TiMo4 intermetallic (space group Fmmm, No. 69) | EAM (force field) | lowest zone-center optical phonon frequency (negative if imaginary): 82.30 cm⁻¹
TiPtSiGe (space group Pmn21, No. 31) | PET-OMAD-S (machine-learned potential) | lowest zone-center optical phonon frequency (negative if imaginary): 84.21 cm⁻¹
Zr5CN4 (space group C2/m, No. 12) | PET-OMAD-S (machine-learned potential) | lowest zone-center optical phonon frequency (negative if imaginary): 147.3 cm⁻¹
half-Heusler TiNiSi | DFT-PBE | lowest zone-center optical phonon frequency (negative if imaginary): 292.8 cm⁻¹
strontium hafnium zirconium oxide Sr2HfZrO6 (space group I4/m, No. 87) | DFT-PBE | lowest zone-center optical phonon frequency (negative if imaginary): -82.55 cm⁻¹ | average high-frequency dielectric constant: 4.492 | static refractive index n(0) averaged over directions: 2.119 | ne − no: 0.031
Nb3MoCo2 intermetallic (space group Fmm2, No. 42) | PET-OMat-S (machine-learned potential) | lowest zone-center optical phonon frequency (negative if imaginary): 128.3 cm⁻¹
Ru2CoPtAl4 intermetallic (space group P4/mmm, No. 123) | PET-OMat-S (machine-learned potential) | lowest zone-center optical phonon frequency (negative if imaginary): 80.29 cm⁻¹
CoCu2 intermetallic (space group P-3m1, No. 164) | DFT-PBE | lowest zone-center optical phonon frequency (negative if imaginary): 97.54 cm⁻¹
LaCu2InO4 (space group C2/m) | DFT (r2SCAN) | lowest zone-center optical phonon frequency (negative if imaginary): 70.55 cm⁻¹
TiTaAgAl3 (space group Amm2) | PET-MAD-S 1.6 (machine-learned potential) | lowest zone-center optical phonon frequency (negative if imaginary): 118.8 cm⁻¹
scandium aluminum oxide ScAlO3 (space group R-3, No. 148) | DFT (LDA) | lowest zone-center optical phonon frequency (negative if imaginary): 242.4 cm⁻¹ | average high-frequency dielectric constant: 4.167 | static refractive index n(0) averaged over directions: 2.041 | ne − no: -0.060
ordered InTe0.5Se0.5 (space group R3m, No. 160) | MACE-MPA-0+D3(BJ) (machine-learned potential) | lowest zone-center optical phonon frequency (negative if imaginary): 18.20 cm⁻¹
GaAlNP (space group P3m1, No. 156) | DFT-PBEsol | lowest zone-center optical phonon frequency (negative if imaginary): 72.59 cm⁻¹
CoCu (space group C2/m) | EAM (force field) | lowest zone-center optical phonon frequency (negative if imaginary): 121.9 cm⁻¹
ordered In0.2Al0.8 (space group I4/mmm, No. 139) | PET-OMat-S (machine-learned potential) | lowest zone-center optical phonon frequency (negative if imaginary): 32.49 cm⁻¹
Ta4V intermetallic (space group Fmmm, No. 69) | MACE-MPA-0 (machine-learned potential) | lowest zone-center optical phonon frequency (negative if imaginary): 48.85 cm⁻¹
Cd3Hg2SeTe4 (space group I-4m2, No. 119) | Stillinger-Weber (force field) | lowest zone-center optical phonon frequency (negative if imaginary): 34.75 cm⁻¹
ordered Hg0.5Zn0.5Se (space group P3m1, No. 156) | DFT-PBEsol | lowest zone-center optical phonon frequency (negative if imaginary): 28.32 cm⁻¹
TaMoC2 (space group P-6m2) | DFT (LDA) | lowest zone-center optical phonon frequency (negative if imaginary): 163.8 cm⁻¹
tantalum niobium carbide TaNb2C3 (space group Immm, No. 71) | MACE-MPA-0 (machine-learned potential) | lowest zone-center optical phonon frequency (negative if imaginary): 117.5 cm⁻¹
CdSnSb2 (space group R3m) | PET-OMAD-S (machine-learned potential) | lowest zone-center optical phonon frequency (negative if imaginary): 31.52 cm⁻¹
cerium iron cobalt phosphide CeFeCoP2 (space group I-4m2, No. 119) | PET-OMat-S (machine-learned potential) | lowest zone-center optical phonon frequency (negative if imaginary): 120.9 cm⁻¹
Cd5S3SeTe (space group R3m, No. 160) | PET-OMat-S (machine-learned potential) | lowest zone-center optical phonon frequency (negative if imaginary): 21.16 cm⁻¹
magnesium cadmium zinc telluride MgCdZn2Te4 (space group Cm, No. 8) | MACE-MPA-0 (machine-learned potential) | lowest zone-center optical phonon frequency (negative if imaginary): 32.45 cm⁻¹
MoCrO5S (space group Pm, No. 6) | PBE+D3(BJ) | lowest zone-center optical phonon frequency (negative if imaginary): 41.10 cm⁻¹
In4AlP2As3 (space group I-4m2, No. 119) | PET-MAD-S 1.6 (machine-learned potential) | lowest zone-center optical phonon frequency (negative if imaginary): 46.75 cm⁻¹
CsLaNF (space group R3m, No. 160) | DFT-PBE | lowest zone-center optical phonon frequency (negative if imaginary): 39.58 cm⁻¹
Sc2Nb2AuAg intermetallic (space group Cm, No. 8) | DFT-PBE | lowest zone-center optical phonon frequency (negative if imaginary): 61.63 cm⁻¹
InSb3SeTe5 (space group Pm, No. 6) | SevenNet-0+D3(BJ) (machine-learned potential) | lowest zone-center optical phonon frequency (negative if imaginary): 36.02 cm⁻¹
Hf4ZrC5 (space group C2/m) | PET-OMAD-S (machine-learned potential) | lowest zone-center optical phonon frequency (negative if imaginary): 119.5 cm⁻¹
Zn6SSe5 (space group Cm, No. 8) | Stillinger-Weber (force field) | lowest zone-center optical phonon frequency (negative if imaginary): 80.67 cm⁻¹
Mg2Sn2As3 (space group R3m) | PET-OMAD-S (machine-learned potential) | lowest zone-center optical phonon frequency (negative if imaginary): 38.05 cm⁻¹